| formula | space group | system | functional | remark | highest zone-center phonon frequency [cm⁻¹] |
|---|---|---|---|---|---|
| MgPt2In | I4/mmm | +3% biaxial strain in the (001) plane | DFT (PBEsol) | without LO-TO splitting | 274 |
| cubic perovskite BaMoO3 | Pm-3m | uniaxial strain ∥ [111]: -3%, transverse dimensions constant | SG4 | without LO-TO splitting | 612 |
| Pt4AlGa3Ge4 | P-43m | +1% uniaxial strain along [001] | CHGNet 0.3.0 (machine-learned potential) | without LO-TO splitting | 179 |
| delta-AuSn | P63/mmc | uniaxial [0001] strain of -1% | HSE06 hybrid DFT | without LO-TO splitting | 162 |